formula; symmetry; method; hole eff. mass (directional harmonic avg.) [m_0]
ordered AlP0.2As0.6Sb0.2; No. 8; PBE+D3(BJ); 0.353